Calculated properties

compound & space group & case & method & remark & result \\
\hline
hcp Re & - & - & PBEsol + Boltzmann transport & the lattice has imaginary phonons at 295 K in one or more functionals & ρ$_{a}$(373 K), phonon-limited 18.0 μΩ·cm; electron-phonon resistivity at 373 K along [001] 12.6 μΩ·cm; orientationally averaged phonon-limited resistivity at 373 K 15.8 μΩ·cm \\
N(CH$_{3}$)$_{2}$(ads) → CH$_{3}$NCH$_{2}$(ads) + H(ads) on Si-terminated tetragonal MoSi$_{2}$(112) & - & - & rev-vdW-DF2 & this method missed its lab check & activation energy from the adsorbed reactant 1.15 eV \\
Mg-Al compound MgAl$_{2}$ & I4$_{1}$/amd, No. 141 & single-crystalline, (110) top surface, in-plane current with I ⟂ [1$\bar{1}$0], specularity parameter p = 0 at all surfaces & r²SCAN + a Boltzmann size-effect model & not checked against measurements; its bulk resistivity comes from a calculation that missed its lab check & ρ(295 K) of a square wire, w = h = 5 nm 25.1 μΩ·cm; ρ(295 K) of a square wire, w = h = 10 nm 15.6 μΩ·cm; ρ(295 K) of a square wire, w = h = 20 nm 10.8 μΩ·cm \\
4-layer MoS$_{2}$ slab with the stacking sequence AbA BcB CbC BcB & - & stacking sequence read from the bottom up, capital letters denote anions & LDA & not checked against measurements & Δz between the facing atomic planes of layers 1 and 2 (bottom layer = 1) 2.893 Å; Δz between the facing atomic planes of layers 2 and 3 (bottom layer = 1) 2.928 Å; Δz between the facing atomic planes of layers 3 and 4 (bottom layer = 1) 2.925 Å \\